DFT results

Within r2SCAN meta-GGA, Ca2Si5N8 (space group Cc) is found to have a shear modulus of 97 GPa and a Young's modulus E of 246 GPa.
Within r²SCAN+rVV10, F₆SnZr (space group P2/c) is found to have a bulk modulus B_0 of 50 GPa.
Al2VF9 (space group P-3m1) was studied in a test of r²SCAN+U's magnetic order (no splitting calculated) (remark: not an altermagnet), where its average altermagnetic spin splitting (HSE06) equals 0.000 eV.
AgAlSnSe4 (space group I-4) was studied in r²SCAN+rVV10, where its bulk modulus B_0 equals 35 GPa.
F₅LiPb (space group C2/c) was studied in HSE06 hybrid DFT, where its computed energy band gap equals 5.0 eV.
Within a fit to the RPA's screening (on r²SCAN's bands), Sr2BN2Cl (space group Pnma) is found to have an inverse screening length of 1.29 Å⁻¹.
Cu₂C₃N₆H₆Br₂ (space group P2₁/m) was studied in a test of r²SCAN+rVV10's magnetic order (no splitting calculated) (remark: not an altermagnet), where its average altermagnetic spin splitting (HSE06) equals 0.000 eV.
Within AFQMC on cohesion (against r²SCAN), magnesium cyanamide (space group R3̄m) is found to have an AFQMC correction to the cohesive energy of -0.08 eV/atom.